[HSE06 on r2SCAN geometries] InAlP₂ (space group P-4m2) in which Mg replaces 6.25% of the Al atoms (6.8×10²⁰ cm⁻³), long-range-ordered alloy, regularly spaced neutral dopants, constrained to the pristine r2SCAN cell, no SO coupling (remark: not checked against measurements): energy of the conduction valley at 0.21 of the way from Γ to Z relative to the band edge (undoped host) = 0.135 eV, change on doping in the energy of the conduction valley at 0.21 of the way from Γ to Z relative to the band edge = 0.001 eV, energy of the conduction valley at R relative to the band edge (undoped host) = 0.323 eV, change on doping in the energy of the conduction valley at R relative to the band edge = -0.017 eV